Calculated properties

When orthorhombic ordered Sn0.125Ge0.625Si0.25 in No. 35 (+4.5% biaxial strain in the (001) plane) is calculated with TPSS, the density of electronic states g(E) within roughly 0.2 eV on either side of the Fermi level is 0.049 states/eV per atom, the strain energy is 32.26 meV atom⁻¹ and the average in-plane stress (σ_xx + σ_yy)/2 (tensile > 0) is 4.427 GPa.
We ran GGA-PBEsol on orthorhombic ZrPt in No. 51 (on the lattice of TiPt) and found that its density of electronic states g(E) within roughly 0.2 eV on either side of the Fermi level is 0.693 states/eV per atom and its Fermi velocity averaged over the Fermi surface is 4.995 10⁵ m/s.
When tetragonal In in No. 139 is calculated with GGA-PBEsol, the density of electronic states g(E) within roughly 0.2 eV on either side of the Fermi level is 0.452 states/eV per atom, the Fermi velocity averaged over the Fermi surface is 15.01 10⁵ m/s, the C11 is 42.65 GPa, the C12 is 47.91 GPa, the C13 is 43.35 GPa and the C33 is 44.35 GPa. In the lab, it shows a C11 of 44.5 GPa (single crystal, 293 K), a C12 of 40.56 GPa (bct, single crystal, 77 K), a C13 of 41.5 GPa (body-centered tetragonal, single crystal, 298 K, adiabatic) and a C33 of 44.4 GPa (single crystal, 293 K).
We ran HSE12s on tetragonal MoCo in No. 123 and found that its density of electronic states g(E) within roughly 0.2 eV on either side of the Fermi level is 0.401 states/eV per atom and its Fermi velocity averaged over the Fermi surface is 8.372 10⁵ m/s.
We ran N12-SX on cubic Hf2CuGa in No. 225 and found that its density of electronic states g(E) within roughly 0.2 eV on either side of the Fermi level is 0.211 states/eV per atom.
We ran r²SCAN-L on MgLuCu3Ag in R3m (on the lattice of MgScCu3Ag) and found that its density of electronic states g(E) within roughly 0.2 eV on either side of the Fermi level is 0.487 states/eV per atom.
When monoclinic NaFeTiS4 in No. 8 (at 2.5 GPa) is calculated with optB86b-vdW, the density of electronic states g(E) within roughly 0.2 eV on either side of the Fermi level is 0.473 states/eV per atom, the spin polarization near the Fermi level is -68.13 % and the largest local magnetic moment (spin contribution) is 0.832 μ_B.
When SnGe in C2/m is calculated with GGA-PBEsol, the density of electronic states g(E) within roughly 0.2 eV on either side of the Fermi level is 0.437 states/eV per atom, the Fermi velocity averaged over the Fermi surface is 9.880 10⁵ m/s, the free-carrier plasma energy averaged over all directions is 8.586 eV and the ρ × λ (directional average) is 8.382 10⁻¹⁶ Ω m².
When monoclinic W3Al2Si4 in No. 5 is calculated with HSE, the density of electronic states g(E) within roughly 0.2 eV on either side of the Fermi level is 0.255 states/eV per atom.
We ran HSE on monoclinic PbC2Si5 in No. 8 and found that its density of electronic states g(E) within roughly 0.2 eV on either side of the Fermi level is 0.224 states/eV per atom.
We ran r²SCAN on orthorhombic BaIr2B2 in No. 70 and found that its density of electronic states g(E) within roughly 0.2 eV on either side of the Fermi level is 0.201 states/eV per atom.
We ran HSE on orthorhombic GaAlNSb in No. 31 and found that its density of electronic states g(E) within roughly 0.2 eV on either side of the Fermi level is 0.245 states/eV per atom.
When Ag2CuIn in I4/mmm (on the lattice of Pd2CuIn) is calculated with GGA-PBEsol, the density of electronic states g(E) within roughly 0.2 eV on either side of the Fermi level is 0.249 states/eV per atom, the Fermi velocity averaged over the Fermi surface is 13.80 10⁵ m/s, the free-carrier plasma energy averaged over all directions is 9.144 eV, the Drude ħω_p (ab-plane component) is 8.996 eV, the c-axis Drude plasma frequency is 9.435 eV and the ρ × λ (directional average) is 8.124 10⁻¹⁶ Ω m².
We ran rMS-RPBEl on Hg2GaAl in C2/m and found that its density of electronic states g(E) within roughly 0.2 eV on either side of the Fermi level is 0.376 states/eV per atom.
When orthorhombic ordered Ba0.5Sr0.5Al2 in No. 44 is calculated with GGA-PBEsol, the density of electronic states g(E) within roughly 0.2 eV on either side of the Fermi level is 0.175 states/eV per atom, the polycrystalline shear modulus in the Voigt-Reuss-Hill approximation is 35.16 GPa, the Hill-averaged Young's modulus is 83.30 GPa, the free-carrier plasma energy averaged over all directions is 2.290 eV, the ρ × λ (directional average) is 53.12 10⁻¹⁶ Ω m² and the isotropic Poisson ratio (VRH) is 0.185.
When orthorhombic LaHgS2 in No. 51 is calculated with LDA, the density of electronic states g(E) within roughly 0.2 eV on either side of the Fermi level is 0.617 states/eV per atom.